DFT results

Zr3Sb [#223]; r2SCAN+rVV10, from the optical spectrum; plasma energy of the free electrons 4.16 eV
Y2Mo3Si4 [#14]; r2SCAN, from the optical spectrum; plasma energy of the free electrons 1.60 eV
NbPS [#71]; r2SCAN+rVV10, from the optical spectrum; plasma energy of the free electrons 2.73 eV
Ti2CF2 [P-3m1]; r2SCAN+rVV10, from the optical spectrum; plasma energy of the free electrons 4.28 eV
NaRh2P2 [#139]; r2SCAN, from the optical spectrum; plasma energy of the free electrons 3.78 eV
Ga3Al [Cm], wavelength: 633, thickness: 10; r2SCAN+rVV10, from the optical spectrum; plasma energy of the free electrons 4.64 eV
SnTe [#221]; r2SCAN+rVV10, from the optical spectrum; plasma energy of the free electrons 6.77 eV
Zr2NiP2 [#194]; r2SCAN, from the optical spectrum; plasma energy of the free electrons 2.43 eV